At the r2SCAN level, a Zn atom (bonded to 4 O; 3.44 Å from the defect) at interstitial H (charge -1; as H on metal; nearest metals Ga at 1.5 Å, Zn at 2.5 Å, In at 2.5 Å, Ga at 3.0 Å and Zn at 3.4 Å) in amorphous 1:3:2 indium-gallium-zinc oxide (remark: such values missed their lab check; a learned potential made the glass; usually not the lowest form at this charge) shows a zinc-67 quadrupolar coupling C_Q of 22.2 MHz and an electric-field-gradient (EFG) asymmetry η of 0.28.
According to LAK on r²SCAN geometries, a Zn atom (bonded to 5 O; to 4 O without the defect; 2.54 Å from the defect) at interstitial H (charge -1; as a hydroxyl; nearest metals Zn at 2.5 Å, Zn at 2.5 Å, Ga at 2.7 Å, In at 2.9 Å and Ga at 3.0 Å) in non-crystalline InGaZnO4 (remark: such values missed their lab check; a learned potential made the glass; it may ionize in a larger cell; metals trap two of the electrons, and in HSE06 such forms are almost never as stable as charge +1) has a zinc-67 quadrupolar coupling C_Q of -24.4 MHz.
According to HSE06 on r²SCAN geometries, a Zn atom (bonded to 4 O; 2.26 Å from the defect) at an O vacancy (charge 0; the missing O was bonded to 1 In, 1 Ga and 2 Zn; nearest metals Zn at 1.6 Å, In at 1.9 Å, Zn at 2.3 Å, Ga at 2.5 Å and Zn at 3.2 Å) in amorphous 1:1:2 indium-gallium-zinc oxide (remark: such values missed their lab check; a learned potential made the glass; it may ionize in a larger cell; includes a lasting rearrangement of the glass) has a zinc-67 quadrupolar coupling C_Q of 26.9 MHz.
According to HSE06 on r²SCAN geometries, a Zn atom (bonded to 4 O; 3.78 Å from the defect) at interstitial H (charge +1; as a hydroxyl; nearest metals Zn at 2.5 Å, In at 2.7 Å, Ga at 2.8 Å, Ga at 3.0 Å and In at 3.1 Å) in amorphous 3:1:2 indium-gallium-zinc oxide (remark: such values missed their lab check; a learned potential made the glass; the structure isn't a minimum in HSE06; the sign means little, as η is near 1) has a zinc-67 quadrupolar coupling C_Q of -19.1 MHz.
At the HSE06 on r²SCAN geometries level, a Zn atom (bonded to 4 O; 2.43 Å from the defect) at interstitial H (charge -1; as a hydroxyl; nearest metals Zn at 2.2 Å, Zn at 2.4 Å, In at 2.6 Å, In at 2.6 Å and In at 2.7 Å) in a-InZnO (In:Zn = 1:1) (remark: such values missed their lab check; a learned potential made the glass; metals trap two of the electrons, and in HSE06 such forms are almost never as stable as charge +1; includes a lasting rearrangement of the glass) shows a zinc-67 quadrupolar coupling C_Q of -18.2 MHz.
According to r²SCAN with semicore states, a Zn atom (bonded to 4 O at 1.95 to 2.02 Å) in amorphous In-Zn oxide (In:Zn = 1:3) (defect-free, quenched sample 3) (remark: such values missed their lab check; a learned potential made the glass) has a zinc-67 quadrupolar coupling C_Q of -13.5 MHz.
At the LAK on r²SCAN geometries level, a Zn atom (bonded to 5 O; 3.66 Å from the defect) at interstitial H (charge +1; as a hydroxyl; nearest metals Zn at 2.3 Å, In at 2.4 Å, Ga at 2.5 Å, Zn at 2.7 Å and In at 3.0 Å) in amorphous 4:2:3 indium-gallium-zinc oxide (remark: such values missed their lab check; a learned potential made the glass; includes a lasting rearrangement of the glass; the sign means little, as η is near 1) shows a zinc-67 quadrupolar coupling C_Q of -6.9 MHz.
At the HSE06 on r²SCAN geometries level, a Zn atom (bonded to 3 O and 1 H; to 4 O without the defect; 1.99 Å from the defect) at an O vacancy holding one H (charge -1; as H on metal; the missing O was bonded to 2 In and 2 Zn; nearest metals Zn at 2.0 Å, In at 2.1 Å, In at 2.3 Å, Zn at 2.4 Å and Ga at 2.7 Å) in amorphous 2:1:2 indium-gallium-zinc oxide (remark: such values missed their lab check; a learned potential made the glass; it may ionize in a larger cell; metals trap two of the electrons, and in HSE06 such forms are almost never as stable as charge +1) shows a zinc-67 quadrupolar coupling C_Q of 20.6 MHz.
According to r2SCAN, a Zn atom (bonded to 4 O; 3.37 Å from the defect) at an O vacancy holding one H (charge -1; as H on metal; the missing O was bonded to 3 In; nearest metals In at 1.8 Å, In at 1.9 Å, In at 2.1 Å, Ga at 3.5 Å and In at 3.7 Å) in amorphous In-Ga-Zn oxide (In:Ga:Zn = 3:1:1) (remark: such values missed their lab check; a learned potential made the glass; it may ionize in a larger cell; metals trap two of the electrons, and in HSE06 such forms are almost never as stable as charge +1) has a zinc-67 quadrupolar coupling C_Q of -12.1 MHz and an electric-field-gradient (EFG) asymmetry η of 0.69.
At the r2SCAN level, a Zn atom (bonded to 4 O; 3.61 Å from the defect) at interstitial H (charge -1; as a hydroxyl; nearest metals Ga at 2.5 Å, Zn at 2.6 Å, Zn at 2.6 Å, In at 2.6 Å and Zn at 2.7 Å) in amorphous 1:1:4 indium-gallium-zinc oxide (remark: such values missed their lab check; a learned potential made the glass; it may ionize in a larger cell; metals trap two of the electrons, and in HSE06 such forms are almost never as stable as charge +1) shows a zinc-67 quadrupolar coupling C_Q of 10.9 MHz and an electric-field-gradient (EFG) asymmetry η of 0.75.
At the r2SCAN level, a Zn atom (bonded to 5 O; to 4 O without the defect; 2.86 Å from the defect) at interstitial H (charge -1; as a hydroxyl; nearest metals Zn at 2.7 Å, In at 2.8 Å, In at 2.8 Å, In at 2.8 Å and Zn at 2.9 Å) in amorphous 5:1:3 indium-gallium-zinc oxide (remark: such values missed their lab check; a learned potential made the glass; it may ionize in a larger cell; metals trap two of the electrons, and in HSE06 such forms are almost never as stable as charge +1; includes a lasting rearrangement of the glass) shows a zinc-67 quadrupolar coupling C_Q of -11.7 MHz and an electric-field-gradient (EFG) asymmetry η of 0.21.
At the r2SCAN level, a Zn atom (bonded to 4 O; 3.68 Å from the defect) (the higher in coupling of 2 such) at an O vacancy holding one H (charge -1; as H on metal; the missing O was bonded to 1 Ga and 3 Zn; nearest metals Zn at 1.4 Å, Zn at 1.4 Å, Zn at 1.6 Å, Zn at 3.4 Å and Zn at 3.4 Å) in amorphous In-Ga-Zn oxide (In:Ga:Zn = 1:3:6) (remark: such values missed their lab check; a learned potential made the glass; metals trap two of the electrons, and in HSE06 such forms are almost never as stable as charge +1) shows a zinc-67 quadrupolar coupling C_Q of 33.1 MHz and an electric-field-gradient (EFG) asymmetry η of 0.40.
At the LAK on r²SCAN geometries level, a Zn atom (bonded to 4 O; 2.28 Å from the defect) at an O vacancy holding two H (charge +2; as one H on metal and a hydroxyl; the missing O was bonded to 1 In and 3 Zn; nearest metals Zn at 1.8 Å, In at 2.0 Å, Zn at 2.4 Å, Zn at 2.4 Å and In at 3.6 Å) in amorphous 5:1:6 indium-gallium-zinc oxide (remark: such values missed their lab check; a learned potential made the glass; includes a lasting rearrangement of the glass) shows a zinc-67 quadrupolar coupling C_Q of 26.2 MHz.